With PBEsol, we obtain for Co_Li in LiCaGaN2 (P21/c, #14) (12.5% Co) a total magnetization of the cell of 2 μB and a largest local magnetic moment (spin contribution) of 1.588 μB. With AM05+U, we obtain for S substituting for O in Ba2IrZnO6 (Fm-3m) (16.7% S) (remark: not the ground state) a total magnetization of the cell of 2.99 μB and a largest local magnetic moment (spin contribution) of 1.349 μB. Calculations on neutral V_In (site 4 of 8) in ordered InTe0.375Se0.5S0.125 (P3m1, #156) (48-atom cell) with LDA (remark: doubtful) yield a total magnetization of the cell of 0.000 μB and a largest local magnetic moment (spin contribution) of 0.000 μB. Calculations on a neutral Sb vacancy (site 3 of 3) in Ga6AlSb7 (R3) (28-atom cell) with optB88-vdW (remark: doubtful) yield a total magnetization of the cell of 0.277 μB and a largest local magnetic moment (spin contribution) of 0.036 μB. With PBEsol, we obtain for neutral Li_i in Cs2ZrBr5I (I4mm, #107) (36-atom cell) a total magnetization of the cell of 1 μB and a largest local magnetic moment (spin contribution) of 0.199 μB. Calculations on Nb_Cr (8-fold site) in Cr5BSi3 (P63/mcm, #193) (1 in 20) with r2SCAN (remark: doubtful) yield a total magnetization of the cell of 22.27 μB. Calculations on Na_Ta in cubic double perovskite Sr2AlTaO6 (1 in 4) with PBEsol (remark: doubtful: the moment doesn't fit the electron count, so bands are partly filled on this k-mesh) yield a total magnetization of the cell of 2.889 μB and a largest local magnetic moment (spin contribution) of 0.275 μB. With optB88-vdW, we obtain for Bi_Ge in α-quartz GeO2 (P3121, #152) (1 in 9) a total magnetization of the cell of 1 μB and a largest local magnetic moment (spin contribution) of 0.209 μB.